* gas-phase ligand exchange Al(CH3)2Cl + Al(N(CH3)2)3 → Al(N(CH3)2)(CH3)2 + Al(N(CH3)2)2Cl: ωB97M-V//ωB97X-D3(BJ) (remark: not checked against measurements) ΔH of reaction at 298 K -7.1 kJ mol⁻¹, ΔG of reaction at 100 °C and 1 bar -9.5 kJ mol⁻¹, ΔG of reaction at 200 °C and 1 bar -10.2 kJ mol⁻¹, ΔG of reaction at 300 °C and 1 bar -11.1 kJ mol⁻¹, ΔG of reaction at 400 °C and 1 bar -11.9 kJ mol⁻¹